Simulation summary

1. oxygen vacancy (V_O) in the vicinity of the HfO2/GaN(0001) interface, Ga-face (0001) GaN/a-HfO2 interface 1, site 0.8 Å into the HfO2, bonded to 1 Ga + 2 Hf: HISS (remark: one site in one model; one charge is only metastable; the glass itself may hold the carrier; includes a wider rearrangement of the stack; not converged with the cell's size; the same calculation in HSE06 missed its lab check) 0/-1 CTL relative to the GaN VBM 5.02 eV, 0/-2 CTL relative to the GaN VBM 4.91 eV
2. SiH3CH3* → CH3* + SiH3* on acac-precovered (1.9 nm⁻²) Ni/Si-terminated NiSi(111), 1.54 nm² cell, acac: acetylacetonate: rev-vdW-DF2 (remark: not checked against measurements) reaction energy at infinite separation of the adsorbed species -0.90 eV
3. a-InGaZnO (In:Ga:Zn = 1:3:6), Ga atom (bonded to 4 O; 2.44 Å from the defect) at interstitial H (charge -1; as H on metal; nearest metals Zn at 1.7 Å, Ga at 1.9 Å, Zn at 2.1 Å, Ga at 2.4 Å and Zn at 2.9 Å): DFT (r2SCAN) (remark: such values missed their lab check; a learned potential made the glass; usually not the lowest form at this charge) quadrupole interaction constant C_Q of the ⁷¹Ga nucleus 14.7 MHz, EFG asymmetry parameter η 0.61
4. α-cristobalite SiO2(101) with 4.9 single silanols per nm², band of the Ru-C stretch of CH bonded to two C and Ru (one mode per cell) at the reacting site before the step O-Ru(C5H5)* + H2O → O-Ru(OH)* + CpH (earlier: RuCp2 binds at O-H and loses Cp as CpH), 1.6 nm² cell: DFT-PBEsol (remark: such values missed their lab check in r2SCAN+rVV10; less sure, as it couples to atoms that were held) ω_harm 462 cm^-1
5. a-InZnO (In:Zn = 1:2), Zn atom (neighbours O at 1.99, 1.99, 1.99 and 2.07 Å; H at 1.78 Å; nearest metal Zn at 2.93 Å; 1.78 Å from the defect) at an O vacancy with one H 2.9 Å away (charge -1; as H on metal; the missing O was bonded to 1 In and 3 Zn; the metals nearest to the vacant site are Zn at 1.5 Å, Zn at 1.6 Å, Zn at 1.9 Å, In at 2.7 Å and In at 2.9 Å): LAK on r2SCAN geometries (remark: such values missed their lab check; a learned potential made the glass; metals trap two of the electrons, and in HSE06 such forms are almost never as stable as charge +1) ⁶⁷Zn C_Q -11.7 MHz, EFG asymmetry parameter η 0.87
6. W2C in #162, Bi replacing W (Bi_W): DFT (r2SCAN) (remark: not checked against measurements) dissolution energy of Bi with elemental bulk Bi and W as reference states 5.77 eV
7. Si(001)/SiO2/Hf0.5Zr0.5O2 stack, O vacancy (charge +2; 2.8 Å into the amorphous Hf0.5Zr0.5O2 from the SiO2/Hf0.5Zr0.5O2 interface nearest the channel's lower face; nearest its centre are O at 0.2 Å, Zr at 2.1 Å and Hf at 2.2 Å) in a stack: PBEsol on HSE06 geometries (remark: atoms' shifts narrowly missed their lab check; one small model of the interface; atoms move off their sites; the defect has rebonded away from its first site) initial-state contribution to the defect-induced O 1s binding-energy shift of an atom 2.6 Å from the defect's center 0.13 eV, initial-state contribution to the defect-induced O 1s binding-energy shift of an atom 2.7 Å from the defect's center 0.73 eV, initial-state contribution to the defect-induced O 1s binding-energy shift of an atom 2.8 Å from the defect's center 0.29 eV, initial-state contribution to the defect-induced O 1s binding-energy shift of an atom 2.9 Å from the defect's center 0.20 eV, initial-state contribution to the defect-induced O 1s binding-energy shift of an atom 3.2 Å from the defect's center 0.49 eV, initial-state contribution to the defect-induced O 1s binding-energy shift of an atom 3.3 Å from the defect's center 0.55 eV
8. beta-Ga2O3 in C2/m, Zn on Ga's site next to interstitial H, on the Ga site with 4 O neighbours at a mean 1.84 Å, net spin 1 μB at charge +1 and 0 μB at charge 0: HSE06 + one-dimensional multiphonon theory (remark: the host also self-traps holes; from an extrapolated curve; such values missed their lab check badly, and real capture can be far faster) direct multiphonon hole capture cross-section at 300 K, charge state 0 2.4e-15 cm², direct multiphonon hole capture cross-section at 150 K, charge state 0 3.1e-15 cm², direct multiphonon hole capture cross-section at 450 K, charge state 0 2.1e-15 cm², hole trapping coefficient at 300 K via direct multiphonon emission, trap charge state 0 prior to capture 1.5e-08 cm³/s, activation energy of the hole capture cross section near 300 K for charge state 0 -0.01 eV
9. ferroelectric orthorhombic (Pca2_1) ZrO2(001) sandwiched between CoAl(110) electrodes under short-circuit conditions, 8 cation planes thick, CsCl-type CoAl strained to fit the film, abrupt single-domain model, polarization counted from cubic fluorite, polarized from bottom to top, with one O moved from the film's outermost layer into the electrode at the bottom interface, one per 80 Å², neutral cell: r2SCAN+rVV10 (remark: this method missed its lab check; the electrode is strained by up to 6.5%; an energy is sensitive to spin) net energy of relocating that O atom into the electrode 3.32 eV
10. a-InGaZnO (In:Ga:Zn = 5:1:6), O atom (bonded to 4 Zn; 3.91 Å from the defect) at interstitial H (charge -1; as H on metal; nearest metals Zn at 1.7 Å, In at 1.9 Å, Zn at 2.2 Å, Zn at 3.3 Å and In at 3.5 Å): DFT (r2SCAN) (remark: not checked against measurements; a learned potential made the glass; usually not the lowest form at this charge; without the cell's charged background, about 0.2 eV higher per unit of positive charge; with the core hole its sign may differ) initial-state O 1s core-level shift (CLS) from the mean O binding energy in the defect-free film 0.15 eV, O 1s binding energy shift in the initial-state approximation, relative to the same atom without the defect 0.06 eV
11. the aqueous cleavage of the Sc-N bond of Sc(OH)F(H2O)-NHSc(OH)2(H2O) (a cluster model of ScN) by HCl, 3 further explicit waters, etchant at 1 mol/L, its parts already together, a path on which the metal first binds the new group: LC-ωPBE-D3(BJ)/SMD//B3LYP-D4 (remark: this method missed its lab check; the change with temperature is unreliable; the metal has fewer neighbors than in many solids, so may react far more easily than its film; the metal may hold too few waters; ωB97M-V's barriers on metals are below measured ones; forms with a further bridge, which can be much lower, were left out) per-bond log10 TST rate (rate in s⁻¹) for 1 M preassociated etchant at T = 80 °C 5.1
12. GaAs in #216, gallium on the arsenic sublattice at the As-core Lomer dislocation, Burgers vector 1/2⟨110⟩, line along ⟨110⟩, glide plane (001), core structure: 5/7 ring, one defect per 16.0 Å of line: HSE06 on r2SCAN geometries (remark: the same calculation in r2SCAN missed its lab check in Si; may be much too strong, as the cell's other dislocations add to the shear; includes the potential of a charged line, which depends on the cell; the crystal between the cell's cores is strongly sheared) defect–dislocation binding energy at E_F = E_V + 0.28 eV, positive for attraction 1.08 eV, defect–dislocation binding energy at E_F = E_V + 0.69 eV, positive for attraction 1.54 eV
13. amorphous solid Ir24Ta36N40, quenched from the melt: r2SCAN on PBEsol geometries (remark: its elements have begun to separate, so it may depend on the cell's size; a learned potential made the glass) approximate fraction of the projected DOS at the Fermi energy on Ir atoms 48 %, approximate fraction of the projected DOS at the Fermi energy on Ta atoms 44 %, approximate fraction of the projected DOS at the Fermi energy on N atoms 7 %
14. cubic In2O3, Al replacing In neighboring Zn replacing In (Al_In–Zn_In), charge 0, spin 1/2, on the In site with 6 O at a mean 2.18 Å and the In site with 6 O at a mean 2.19 Å, about C1 symmetry, nucleus: O with 1 Al at 1.91 Å and 2 In at 2.21 to 2.23 Å, 2.61 Å from the atom with the most spin: PBEsol on HSE06 geometries (remark: a lower, rearranged state exists) isotropic ¹⁷O hyperfine constant A_iso -11.1 MHz, anisotropic part b of the ¹⁷O hyperfine interaction (A∥ = a_iso + 2b) -23.3 MHz, ¹⁷O NQCC -3.00 MHz, integrated spin magnetization in the atom's Voronoi volume 0.152 electrons
15. amorphous In-Ga-Zn oxide (In:Ga:Zn = 2:1:3), H atom (of a hydroxyl; nearest O at 0.973 and 2.18 Å; its O has In at 2.12 Å (which has 4 O), In at 2.32 Å (5 O), In at 2.60 Å (6 O)) at interstitial H (charge +1; as a hydroxyl; nearest metals In at 2.5 Å, In at 2.7 Å, In at 2.8 Å, Zn at 2.9 Å and Zn at 3.1 Å): DFT (r2SCAN) (remark: such values missed their lab check, which had only other elements; a learned potential made the glass) NQCC C_Q for ²H 0.280 MHz, EFG asymmetry parameter η 0.06
16. Be substituted at the Pd position in non-crystalline Pd80Si20, mean of the per-site values: DFT (r2SCAN) (remark: this method missed its lab check; a learned potential made the glass; some hops differ from the host atom's; only 2 sites gave a value; sites were chosen for an easy hop of the host's atom) activation energy of the vacancy hop relative to that of Pd itself (difference in barriers minus vacancy binding) 0.02 eV
17. bare Rh(111), surface Rh atom (bonded to 9 Rh, and to C of the adsorbate; 0.1 Å above the adsorbate-free surface's top heavy atom; one of 2 alike) beside the adsorbed product of the step Cu(acac)2 → Cu(acac)* + acac*, coverage 1.01 per nm²: RPBE ΔSCF on r2SCAN+rVV10 geometries (remark: its lab check passed, but had no case like this; the product may have lower forms) E_B(Rh 3d5/2) (E_F = 0, calibrated to one experimental line) 306.96 eV, E_B(Rh 3d5/2) − E_B(substrate Rh 3d5/2) -0.26 eV
18. GaAlAs2 (P-4m2) with a substitutional Si concentration of 6.8×10²⁰/cm³ (3.12% of As lattice sites), neutral dopants arranged periodically in an ordered alloy, fixed undoped r2SCAN cell, without spin-orbit interaction: DFT (r2SCAN) (remark: the same calculation in HSE06 missed its lab check) c-axis optical mass m*_opt (undoped host, rigid bands, same hole concentration) 0.482 mₑ, optical mass for E ⊥ c in the rigid-band model of the undoped crystal at matched hole density 0.485 mₑ
19. added titanium atom in amorphous SiOₓ at x = 1.5, +1 charge state, Fermi level at the middle of the gap, averaged over supercells using the most stable site in each: PBEsol on r2SCAN geometries (remark: not checked against measurements; the glass is a bond-switching model; charge or spin leaves the guest in some cells; the glass settled further in some cells) E_sol (ref. bulk Ti) 2.08 eV, incorporation energy relative to an isolated Ti atom -3.75 eV
20. MgAl2O4 spinel, Li replacing Al (Li_Al): DFT (r2SCAN) number of singly occupied orbitals in the -1 charge state 1, number of singly occupied orbitals in the -2 charge state 0.0
21. anatase TiO2 in I41/amd, Mn on Ti's site, charge +1, spin 2, about Cs symmetry, nucleus: O with 1 Mn at 1.94 Å and 2 Ti at 2.10 to 2.32 Å, 1.94 Å from the atom with the most spin: r2SCAN on HSE06 geometries (remark: a lower, rearranged state exists; a state with opposed spins is lower; the ground state is unsure; in a test radical the isotropic part was over 25% off the all-electron value) isotropic ¹⁷O hyperfine constant A_iso -25.7 MHz, anisotropic part b of the ¹⁷O hyperfine interaction (A∥ = a_iso + 2b) -29.5 MHz
22. P out-diffusion at the Pd(111) surface, phosphorus at 1.7 atoms per nm², moving from its lowest energy minimum at depths of 2.15 to 4.3 Å to its lowest at depths up to 2.15 Å: BEEF-vdW + harmonic transition-state theory on rescaled rev-vdW-DF2 geometries and vibrations (remark: not checked against measurements) log₁₀[k(200 °C)/s⁻¹] -9.3, log₁₀[k(300 °C)/s⁻¹] -5.4, log₁₀[k(400 °C)/s⁻¹] -2.7
23. dissociation of adsorbed MoOBr into adsorbed MoO and Br on Mo/Si-terminated tetragonal MoSi2(110): r2SCAN+rVV10//rev-vdW-DF2 (remark: this method puts whole depositions too far uphill) reaction energy at infinite separation of the adsorbed species 1.37 eV
24. TaN in P-6m2, free-standing 1.3 nm thick (0001) film, 9 atomic layers, both faces Ta-terminated, with 6.7 N atoms/nm² adsorbed in an ordered layer on the top face: DFT (r2SCAN) (remark: a slightly lower magnetic state may exist) electronic density of states D(E_F) per atom of the conducting material 0.281 states/(eV atom)
25. wurtzite AlN, Sc replacing Al neighboring Zr replacing Al (Sc_Al–Zr_Al), charge 0, spin 1/2, about C1 symmetry, nucleus: Sc with 4 N at 2.05 to 2.10 Å, part of the defect, 3.02 Å from the atom with the most spin: hybrid DFT (HSE06) (remark: transition-metal guests' couplings missed their lab check; the orbital term is left out, and may be large) A(⁴⁵Sc) principal value of smallest magnitude -6.49 MHz, middle-magnitude principal ⁴⁵Sc HFCC -22.4 MHz, principal ⁴⁵Sc hyperfine coupling constant (largest in magnitude) 72.5 MHz, ⁴⁵Sc contact hyperfine coupling due to core spin polarization -34.4 MHz
26. reactant complex of the gas-phase protolysis CuI + CH3CH(CH3)OH → Cu(CH3CH(CH3)O) + HI, singlet spin state: ωB97M-V//ωB97X-D3(BJ) (remark: not checked against measurements) enthalpy at 298 K with respect to the infinitely separated reactants -117.2 kJ mol⁻¹
27. aqueous cleavage of the Si-Si bond of Si(OSiH3)(SiH3)(OH)-SiH3 (a cluster model of silicon with oxygen) by F⁻, 1 M etchant, 3 more waters treated explicitly, associative channel: r2SCAN-D4/SMD//B3LYP-D4 (remark: this method missed its lab check) effective activation Gibbs energy at 25 °C (maximum rise above the lowest preceding minimum, reactants included) 45.0 kJ mol⁻¹, per-bond log10 TST rate (rate in s⁻¹) for 1 M etchant at T = 25 °C 4.9
28. O-site Cl in amorphous In-Ga mixed oxide ([In]:[Ga] = 2:1): hybrid DFT (HSE06) (remark: a learned potential made the glass; not checked against measurements; only 4 of 8 sites gave a value; the sites that gave a value needn't be typical) std. dev. of ΔE_r among sites (O vacancy filling, reactant ½Cl2, charge state +2 to +1, Fermi level at the CB minimum) 0.36 eV
29. bare monoclinic ZrO2(001), ordered monolayer of the carboxylic acid C11H5F17O2 (R-COOH → RCOO* + H*, R = 1H,1H,2H,2H-perfluorodecyl, H* on a surface anion): BEEF-vdW on rev-vdW-DF2 geometries (remark: this kind of calculation missed its lab check; at one density or more, includes a rearrangement of the surface) grafting density giving the lowest per-molecule energy (of 1.86, 2.48 and 3.73) 1.86 molecules/nm²
30. single Sb dopant replacing a host atom 3.0 Å under the Mo(100) surface: rev-vdW-DF2 height h of Sb above the top atoms of the bare surface -3.05 Å, distance of Sb from the ideal lattice position 0.02 Å, nearest Sb–Mo separation 2.77 Å, QTAIM charge of Sb -0.29 e, maximum displacement of the host atoms 0.08 Å
31. HfC in Fm-3m, dissolved Ru, rich limits set by the pure elements or spontaneous vacancies, ignoring other compounds: optB86b-vdW on r2SCAN geometries (remark: the same calculation in r2SCAN missed its lab check; this route is in doubt) equilibrium activation energy for diffusion by the Hf vacancy mechanism, relative to its most stable site (Hf-rich limit) 11.57 eV, activation energy for Hf-vacancy-mediated diffusion at equilibrium under C-rich conditions, referenced to the most stable site 10.15 eV
32. orthorhombic antipolar ZrO2 (space group No. 61, Pbca) containing calcium on 6.25% and tungsten on 6.25% of its cation sites, no applied stress, one SQS realization with cell contents Zr28Ca2W2O64: DFT (LDA) (remark: not checked against measurements) pseudocubic lattice parameter, shortest axis 4.991 Å, middle pseudocubic lattice parameter 5.038 Å, maximum pseudocubic lattice parameter 5.205 Å